{"formula": "Ir7Rh2", "sg": "P-31m", "case": "(11-20)-oriented surface, film 7.0 angstroms in thickness", "xc": "r2SCAN+D3(BJ)+SOC", "calculated Eg [eV]": 0.00}
{"formula": "Si", "sg": "C2/m", "xc": "HISS", "calculated Eg [eV]": 1.46, "observed": "Si (cubic, Fd-3m): band gap 1.12 eV (298 K)"}
{"formula": "NiCu5", "sg": "P-3m1", "case": "(11-20)-oriented surface, film 7.5 angstroms in thickness", "xc": "GGA-PBEsol", "calculated Eg [eV]": 0.00}
{"formula": "AlInGa4SeS5", "sg": "Cm", "xc": "HSE06+D3", "calculated Eg [eV]": 2.42}
{"formula": "La2Ni2Ga", "sg": "C2/c", "case": "(010)-oriented surface, film 11.0 angstroms in thickness", "xc": "HSEsol", "calculated Eg [eV]": 0.00}
{"formula": "ScIn2GaN4", "sg": "Cm", "xc": "HISS", "calculated Eg [eV]": 2.86}
{"formula": "AgSbS2", "sg": "P2/c", "xc": "HSE12", "calculated Eg [eV]": 1.49, "observed": "AgSbS2 (phase not stated): band gap 1.73 eV"}
{"formula": "InAu5Sb2", "sg": "P21/m", "xc": "r²SCAN", "calculated Eg [eV]": 0.00}
{"formula": "V7Ir", "sg": "Im-3m", "xc": "optB88-vdW", "calculated Eg [eV]": 0.00}
{"formula": "Cd2Hg3S3Se2", "sg": "Imm2", "case": "(010) surface, 8.5 Å film", "xc": "HISS", "calculated Eg [eV]": 1.94}
{"formula": "CrCo3S4", "sg": "P-43m", "xc": "HSE", "calculated Eg [eV]": 0.00}
{"formula": "Pb4SSe2Te", "sg": "R3m", "case": "(11-20)-oriented surface, film 6.5 angstroms in thickness", "xc": "HSE", "calculated Eg [eV]": 1.12}
{"formula": "beta-MoGe2", "sg": "I4/mmm", "case": "(100)-oriented surface, film 9.9 angstroms in thickness", "xc": "HSE", "calculated Eg [eV]": 0.00, "observed": "bulk MoGe2 (phase not stated): band gap 0 eV (metallic, no gap)"}
{"formula": "GaAl2Te3", "sg": "C2/m", "case": "2D form, 1-layer", "xc": "HISS", "calculated Eg [eV]": 2.62}
{"formula": "La6In2Sb", "sg": "P-62m", "case": "(10-10)-oriented surface, film 7.5 angstroms in thickness", "xc": "HSE", "calculated Eg [eV]": 0.00}
{"formula": "TiTa4Mn5", "sg": "P4/mmm", "case": "(110)-oriented surface, film 6.4 angstroms in thickness", "xc": "r²SCAN", "remark": "doubtful", "calculated Eg [eV]": 0.00}
{"formula": "ZnHgGe2P3As", "sg": "P1", "xc": "HSE", "calculated Eg [eV]": 1.36}
{"formula": "AuBS2", "sg": "P2_1", "xc": "HSE", "calculated Eg [eV]": 1.61}
{"formula": "La2Rh", "sg": "R-3m", "case": "(11-20)-oriented surface, film 10.6 angstroms in thickness", "xc": "HSE", "calculated Eg [eV]": 0.00}
{"formula": "Ta2TiCr3P3", "sg": "Amm2", "xc": "PBEsol+DMFT", "calculated Eg [eV]": 0.00}
{"formula": "La2Au2Ga", "sg": "P4/mbm", "case": "(100)-oriented surface, film 3.9 angstroms in thickness", "xc": "r²SCAN", "calculated Eg [eV]": 0.00}
{"formula": "FeCoPt", "sg": "I4mm", "case": "(100)-oriented surface, film 6.7 angstroms in thickness", "xc": "HSE", "calculated Eg [eV]": 0.00}
{"formula": "Ge5Si", "sg": "P21/m", "case": "(010) surface, 4.0 Å film, hydrogen-capped", "xc": "HISS", "calculated Eg [eV]": 3.02}
{"formula": "ScNb2O6", "sg": "P2_1/c", "case": "(001)-oriented surface, film 5.7 angstroms in thickness", "xc": "HSE", "calculated Eg [eV]": 0.00}